crystal, symmetry, system, method, electronic DOS in a window of about ±0.4 eV centered on the Fermi energy [states/eV per atom]
Zr4PtAg, #123, "copper dopant on a platinum site, 1 in every 4 substituted", r2SCAN, 0.626
Ti5Al2C3, #166, "tin dopant on an aluminum site, 1 in every 8 substituted", PBEsol, 0.335